formula & case & functional & HOMO level of the slab's upper half relative to vacuum [eV] & conduction band minimum of the slab's upper half relative to vacuum [eV] \\
\hline
OH-covered m-HfO2(001) with 7.6 nm⁻² bridge-bonded OH, after one-for-one Br-for-OH exchange of 0.9 OH nm⁻² & 1.05 nm² surface cell & HSE06//r2SCAN+rVV10 & -7.52 & -2.08 \\